compound	space group	case	method	remark	result	observed
AlGaSeS	-	freestanding sheet	rVV10	-	computed band gap 2.06 eV	-
Co	Fm-3m	-	r²SCAN	-	net moment 1.82 μB/atom	saturation moment per atom 1.7 μB (close-packed cubic)
AuPtTaMg	P4mm, #99	periodic 3/3 multilayer	WC	doubtful: it includes the strain energy of another functional's geometry	energy of formation -0.52 eV/atom	-
La2NiPtGe4	Amm2	1 + 1 superlattice	HSE	-	energy of formation -0.95 eV/atom	-
Cu3YP2	P-3m1, #164	-	SCAN+rVV10	-	volume 14.6 Å³/atom	-
Ti4GeBCP	P3m1, #156	periodic 1/1 multilayer	r²SCAN	-	volume 13.5 Å³/atom	-
HfPb2	Cmcm	-	rMS-RPBEl	-	density of states within about 0.4 eV of the Fermi level 0.455 states/eV per atom	-
Sn2AlY2	Immm, #71	-	BLYP	-	density of states within about 0.4 eV of the Fermi level 0.551 states/eV per atom	-
potassium ytterbium diselenide (KYbSe2)	P63/mmc, #194	-	GGA-PBEsol	-	mean electron mass 0.48 m_e	-
GaHf2C	R-3m, #166	-	vdW-DF-C09	-	computed band gap 0.00 eV	-
Ir5Ta	Cmmm, #65	-	vdW-DF	-	computed band gap 0.00 eV	-
SiGeS4	I-4, #82	periodic 1/1 multilayer	rSCAN	-	mean electron mass 0.91 m_e	-
AgRhW2	P4/mmm, #123	-	HSEsol	-	computed band gap 0.00 eV	-
GaWNb	I4mm, #107	-	r²SCAN	-	reflectance at 589 nm 51.34 %; refractive index at 589 nm 3.933; refractive index at 193 nm 2.128; extinction coefficient at 193 nm 2.903	-
Ag3Cu3Ba4	P21/m, #11	periodic 2/2 multilayer	GGA-PBEsol	-	volume 29.6 Å³/atom	-
In4AuAg	P-3m1, #164	periodic 4/4 multilayer	HSE12s	-	volume 22.9 Å³/atom	-
GaInAg4	C2/m, #12	periodic 2/2 multilayer	HSE	-	volume 18.2 Å³/atom	-
Nb2B3	Cmcm, #63	-	LDA	doubtful: it includes the strain energy of another functional's geometry	energy of formation -0.83 eV/atom	-
hexagonal close-packed aluminum	-	-	GGA-PBEsol	-	computed band gap 0.00 eV	Al (phase not stated): band gap 0 eV (a metal, no gap)
Pd2AgZn	P4/mmm	-	SCAN	-	density of states within about 0.4 eV of the Fermi level 0.236 states/eV per atom	-
AgSbTe	Pnma	-	GGA-PBEsol	-	volume 32.0 Å³/atom	-
NiNbGe	Pnma, #62	-	GGA-PBEsol	-	volume 13.9 Å³/atom	-
RuKCsI6	F-43m, #216	periodic 1/1 multilayer	PBEsol+DMFT	-	computed band gap 0.00 eV	-
Pt3Pd3Ti2	R-3m, #166	periodic 1/1 multilayer	EAM (force field)	-	shear modulus (Hill average) 44.35 GPa; Young's modulus (Hill average) 123.8 GPa; Poisson's ratio (Hill average) 0.396; longitudinal speed of sound in a polycrystal 4.386 km/s; transverse speed of sound in a polycrystal 1.817 km/s; elastic Debye temperature 245.7 K	-
MnFeIr4Co2	Pmmm	1 + 1 superlattice	LDA	doubtful: it includes the strain energy of another functional's geometry	energy of formation -0.05 eV/atom	-
AlScN2	Pmc21, #26	-	r²SCAN	doubtful: it relaxed to a cell whose proportions differ from the given one's by over 8%	onset of strong absorption (10 per μm) 4.203 eV; reflectance at 589 nm 17.52 %; refractive index at 589 nm 2.440; extinction coefficient at 589 nm 0.000; refractive index at 193 nm 2.334; extinction coefficient at 193 nm 1.792	-
InGaSe2	-	sheet	MACE-MPA-0+D3(BJ) (machine-learned potential)	-	energy of formation -0.47 eV/atom	-
Ba2CPNBr2	Cm	-	LDA	-	volume 28.3 Å³/atom	-
Cu3TiHf	P4mm, #99	periodic 1/1 multilayer	LDA	doubtful: it includes the strain energy of another functional's geometry	energy of formation -0.12 eV/atom	-
PtNiTi6	F4132, #210	periodic 2/2 multilayer	EAM (force field)	-	shear modulus (Hill average) 28.71 GPa; Young's modulus (Hill average) 79.71 GPa; Poisson's ratio (Hill average) 0.388; longitudinal speed of sound in a polycrystal 4.830 km/s; transverse speed of sound in a polycrystal 2.064 km/s; elastic Debye temperature 271.9 K	-
HgBeSiGeAs4	I-4, #82	periodic 1/1 multilayer	WC	doubtful: it includes the strain energy of another functional's geometry	energy of formation -0.06 eV/atom	-
Fe2Ni5Pd5	Pmma	2 + 2 superlattice	r²SCAN	-	mean distance from Pd to its 12 nearest neighbours 2.685 Å	-